| formula | system | method | remark | nuclear quadrupole coupling constant C_Q of ⁶⁷Zn [MHz] | electric field gradient asymmetry parameter |
|---|---|---|---|---|---|
| non-crystalline InGaZnO₄ formed by cooling at 270 kelvin per picosecond | Zn atom (bonded to 5 O; to 4 O without the defect; 2.71 Å from the defect) at interstitial H (charge +1; as a hydroxyl; nearest metals Zn at 2.6 Å, Ga at 2.7 Å, In at 2.7 Å, Zn at 2.7 Å and Zn at 2.8 Å) | r2SCAN | such values missed their lab check; a learned potential made the glass | 22.8 | 0.81 |